MoNiP [P-62m], neutral P vacancy, site 2d at 1/3 2/3 0.5, P-rich by DFT-r2SCAN → formation energy 2.9 eV
H2 K1 O4 P1 [Fdd2, No. 43], V$_{H}$[0], H-rich conditions by DFT-r2SCAN → formation energy 3.1 eV
ordered In$_{0.5}$Ga$_{0.5}$N [Pmc2$_{1}$, No. 26], V$_{In}$[0], In-rich conditions by DFT-r2SCAN → formation energy 6.1 eV
geikielite (MgTiO$_{3}$), V$_{Mg}$[0], Mg-rich conditions by DFT-r2SCAN → formation energy 9.3 eV
As3 Ga4 N1 [P-43m, No. 215], V$_{As}$[0], As-rich conditions by DFT-r2SCAN → formation energy 2.4 eV
niobium arsenide (NbAs) [I4$_{1}$md, No. 109], V$_{Nb}$[0], Nb-rich conditions by DFT-r2SCAN → formation energy 3.6 eV
V2Ru3Zn [P4/mmm], neutral Zn vacancy, Zn-rich by DFT-r2SCAN → formation energy 2.2 eV
CaCu2O3 [Cmmm], neutral O vacancy, site 4j at 0 0.17 0.5, O-rich by DFT-r2SCAN → formation energy 2.6 eV
intermetallic Sc$_{2}$RuAl$_{3}$ [P6$_{3}$/mmc, No. 194], V$_{Sc}$[0], Sc-rich conditions by DFT-r2SCAN → formation energy 3.0 eV
B1 F1 H4 N1 O4 P1 [P2$_{1}$3, No. 198], V$_{H}$[0], 4a position, fractional coordinates 0.2, 0.2, 0.2, hydrogen-rich environment by DFT-r2SCAN → formation energy 3.0 eV
α-VO(TeO3) [P21/c], neutral V vacancy, V-rich by r2SCAN+U → formation energy 7.3 eV
silver palladium fluoride (AgPdF$_{6}$) [P-1, No. 2], V$_{F}$[0], 2i site at (0.16, 0.95, 0.36), F-rich conditions by DFT-r2SCAN → formation energy 2.2 eV
Co1 Mo1 O6 Te1 [P2$_{1}$2$_{1}$2, No. 18], V$_{O}$[0], 4c site (0.22, 0.32, 0.11), under O-rich conditions by r2SCAN+U+rVV10 → formation energy 3.7 eV
copper tantalum oxide (Cu$_{3}$Ta$_{7}$O$_{19}$) [P6$_{3}$/m, No. 176], V$_{O}$[0], Wyckoff position 4e at (0, 0, 0.16), O-rich limit by DFT-r2SCAN → formation energy 4.6 eV
Al4SiC4 [P63mc], neutral C vacancy, site 2b at 1/3 2/3 0.98, C-rich by DFT-r2SCAN → formation energy 2.9 eV
intermetallic Mg$_{3}$Mo$_{2}$Al$_{18}$ [Fd-3m, No. 227], V$_{Mg}$[0], 8a position, fractional coordinates 0.12, 0.12, 0.12, magnesium-rich environment by DFT-r2SCAN → formation energy 0.0 eV
chromium aluminum boride (Cr$_{4}$AlB$_{6}$) [Cmmm, No. 65], V$_{B}$[0], 4j site at (0, 0.23, 0.5), B-rich conditions by DFT-r2SCAN → formation energy 1.6 eV
yttrium nickel platinum silicide (Y$_{2}$NiPt$_{3}$Si$_{4}$) [P-4m2, No. 115], V$_{Si}$[0], 1d site (0, 0, 0.5), under Si-rich conditions by DFT-r2SCAN → formation energy 1.2 eV
Bi1 C2 P1 Zr4 [P-6m2, No. 187], V$_{Zr}$[0], 2h site at (1/3, 2/3, 0.18), Zr-rich conditions by DFT-r2SCAN → formation energy 3.7 eV
2H-MoTe2 [P63/mmc], neutral Te vacancy, Te-rich by r2SCAN+rVV10 → formation energy 2.8 eV
PrSbTe [P4/nmm], neutral Pr vacancy, Pr-rich by r2SCAN+rVV10 → formation energy 6.5 eV
lanthanum molybdenum oxide (La$_{3}$MoO$_{7}$) [P2$_{1}$2$_{1}$2$_{1}$, No. 19], V$_{O}$[0], 4a position, fractional coordinates 0.21, 0.96, 0.87, oxygen-rich environment by r2SCAN+U → formation energy 3.9 eV
As2Te2S [R-3m], neutral S vacancy, S-rich by r2SCAN+rVV10 → formation energy 1.9 eV
barium aluminum niobium oxide (Ba$_{2}$AlNbO$_{6}$) [Fm-3m, No. 225], V$_{O}$[0], O-rich conditions by DFT-r2SCAN → formation energy 6.8 eV
barium iridium oxide (Ba$_{2}$Ir$_{3}$O$_{9}$) [I23, No. 197], V$_{O}$[0], Wyckoff position 12d at (0.36, 0, 0), in the O-rich limit by DFT-r2SCAN → formation energy 3.0 eV
B2 O9 S2 [C2, No. 5], V$_{S}$[0], S-rich conditions by r2SCAN+rVV10 → formation energy 8.4 eV
Ba2Cu2P2Te2O13 [C2/c], neutral O vacancy, site 8f at 0.14 0.19 0.93, O-rich by DFT-r2SCAN → formation energy 2.8 eV
zirconium silicide (Zr$_{2}$Si) [I4/mcm, No. 140], V$_{Si}$[0], Si-rich conditions by DFT-r2SCAN → formation energy 3.6 eV
lanthanum gold germanide (LaAuGe) [P6$_{3}$mc, No. 186], V$_{Ge}$[0], Ge-rich conditions by DFT-r2SCAN → formation energy 2.4 eV
Ca1 Cu1 O7 P2 [P2$_{1}$/c, No. 14], V$_{P}$[0], Wyckoff position 4e at (0.33, 0.2, 0.01), P-rich limit by DFT-r2SCAN → formation energy 11.3 eV
indium telluride (In$_{3}$Te$_{4}$) [R-3m, No. 166], V$_{Te}$[0], 6c site (0, 0, 0.13), under Te-rich conditions by r2SCAN+rVV10 → formation energy 1.6 eV
Hf2Ti2C3 [C2/m], neutral Ti vacancy, Ti-rich by DFT-r2SCAN → formation energy 5.7 eV